the first intermediate in the aqueous cleavage of the Ga-Sb bond of GaCl2(H2O)-SbH2 (a cluster model of GaSb) by HF, 3 further explicit waters, etchant at 1 mol/L, a path on which the metal first binds the new group; at this point: with the bond whole and a new group other than water on the metal; ωB97M-V/SMD//B3LYP-D4; WBI of the Ga–Sb bond to the leaving group 0.98; IAO atomic charge at the Ga centre 0.68 e; IAO charge on the leaving Sb 0.16 e; Wiberg bond order (WBO) of the new gallium–fluorine bond 0.45
2nd TS of Ga-Sb scission in GaSb wet etching (etchant HF, water solvent, cluster model GaCl2(H2O)-SbH2), 3 further explicit waters, etchant at 1 mol/L, a path on which the metal first binds the new group; at this point: H transfer; ωB97M-V/SMD//B3LYP-D4; WBI of the Ga–Sb bond to the leaving group 0.86; IAO atomic charge at the Ga centre 0.78 e; IAO charge on the leaving Sb 0.54 e